Simulation summary

With r²SCAN, we obtain for a dilute Cu dopant in RuRh in P-3m1 a heat of solution of Cu of 0.46 eV, a heat of solution of Cu at saturation of 0.46 eV, a change of volume by one atom of Cu of -1.4 Å³ and an excess of the heat at saturation over that from the element of 0.00 eV.
With r²SCAN, we obtain for TaAlB4 in P6/mmm a volume of 8.8 Å³/atom.
With r²SCAN, we obtain for the Mg40CdZn7N32 (011) surface in Imm2 (remark: may be polar) a surface energy of 1.61 J/m2.
Calculations on La2InGe2 in P4/mbm with r²SCAN yield a density of 6.73 g/cm³, an energy above competing phases of -41 meV/atom, a cohesive energy of 4.47 eV/atom and a states at Fermi level of 0.47 per eV per atom.
Calculations on Sc2SiSe in R-3m with HSE06 yield a calculated band gap of 0.00 eV.
Calculations on the (01-12) surface of Ni3Se8 in R-3 with r2SCAN+rVV10 yield a surface energy of 0.64 J/m2.
Calculations on a neutral Te vacancy (VTe) in Sb3AsTe3 in R3m with r²SCAN yield a change of the net moment by a vacancy of 0.00 μB.
Calculations on Y8MnSc18N27 in C2/m with r2SCANh yield a volume of 12.2 Å³/atom.